Calculated properties

initially clean Mo(110) surface with Br at a coverage of 7.2 × 10¹⁴ cm⁻², recoil ejection of MoBr2 from the surface, MoBr2 kicked as a unit along the outward surface normal, shared ligands included, bound by 10 Mo-Mo and 4 Br-Mo bonds, Mo 2.08 Å below the topmost atom, 0.84 nm² supercell, T = 0 K, one 9.642 eV recoil trajectory by r2SCAN molecular dynamics => sphere-integrated magnetic moment on the MoBr2 fragment after 244.53 fs 3.30 μ_B, sphere-integrated magnetic moment on the MoBr2 fragment after 328.53 fs 3.42 μ_B